{"compound": "Co_6 cluster adsorbed on Ir(111)", "system": "lowest heaped or upright form", "method": "r2SCAN+rVV10", "shortest Co-Co distance within the cluster [Å]": 2.22, "shortest distance to a surface Ir atom [Å]": 2.47, "net Bader charge on the cluster [e]": 1.47, "net Hirshfeld spin moment on the cluster [μB]": 12.9, "adhesion energy against the free cluster frozen in this shape (positive if bound) [eV]": 13.33}
{"compound": "InGaZnO4", "space_group": "P2/m", "system": "substitutional Si on the Ga site neighboring substitutional Al on the Ga site, Ga and Zn ordered in rows, charge +1, C1 but nearly Cs symmetry", "method": "r²SCAN", "mean distance from Si to 4 O neighbours (for the defect's Si) [Å]": 1.657, "mean distance from Al to 4 O neighbours (for the defect's Al) [Å]": 1.787, "net spin moment [μB]": 0}
{"compound": "surface reaction CH2CH* → CH2C* + H* on the Si-terminated PtSi(011) surface (axes b < a < c)", "method": "rev-vdW-DF2", "remark": "this method missed its lab check", "activation barrier from the adsorbed reactant [eV]": 2.08}
{"compound": "(Ga, Mo) co-doped anatase TiO2 (2 Ga_Ti + 1 Mo_Ti in 8 f.u.)", "system": "lowest arrangement found, stress-free, space group Cm", "method": "HSE06 on r2SCAN+rVV10 geometries", "remark": "not checked against measurements", "calculated band gap [eV]": 3.66}
{"compound": "an adlayer of atomic O on Hf/N-terminated HfN(100)", "system": "1.03 nm² cell", "method": "rev-vdW-DF2", "remark": "the surface itself rearranges; the program warned about an electronic state", "work function (3.9 per nm²) [eV]": 4.18, "mean Bader charge per adsorbate (3.9 per nm²) [e]": -1.22}
{"compound": "TS2 for cleavage of the Si–O bond of the SiO2 model cluster Si(OH)F2-OSiH3 by HCl in water", "system": "3 further explicit waters, etchant at 1 mol/L, its parts already together, associative path; at this point: Si-O breaks and H transfer", "method": "ωB97M-V/SMD//B3LYP-D4", "Si-O Wiberg bond order (bond to the leaving group)": 0.21, "intrinsic atomic orbital charge on the central Si [e]": 1.86, "intrinsic atomic orbital charge on the leaving O [e]": -0.88}
{"compound": "AlAs", "space_group": "F-43m", "system": "(110) antiphase boundary, after sliding sideways from the ideal structure, under 2% compressive biaxial strain in the plane", "method": "LDA on r2SCAN geometries", "remark": "not checked against measurements", "fault energy [mJ/m²]": 942}
{"compound": "Si nitride Si-N bond cleavage by F⁻ (Si(NH2)F2-NHSiH3 cluster, water as solvent)", "system": "3 further explicit waters, etchant at 1 mol/L, associative path", "method": "DLPNO-CCSD(T)/CBS//B3LYP-D4 plus ωB97M-V/SMD solvation", "remark": "this method missed its lab check; in ωB97M-V/SMD it lies below a neighboring minimum, so is no barrier from that side", "Gibbs energy of the fifth transition state relative to the separated reactants (H transfer, 25 °C) [kJ/mol]": 12.1}